Calculations on an In atom (with a share of the trapped electrons; neighbours O at 2.07 and 2.21 Å; nearest metal Ga at 2.78 Å; 3.59 Å from the defect) at interstitial H (charge -1; as a hydroxyl; nearest metals In at 2.6 Å, Ga at 2.6 Å, Ga at 3.1 Å, In at 3.3 Å and Ga at 3.4 Å) in amorphous InGaZnO₄ with a low mass density of 5.53 g cm⁻³ with r²SCAN (remark: such values missed their lab check, which had only other elements; a learned potential made the glass; metals trap two of the electrons, and in HSE06 such forms are almost never as stable as charge +1) yield a ¹¹⁵In NMR quadrupolar coupling parameter C_Q of -572 MHz and a ηQ of 0.84.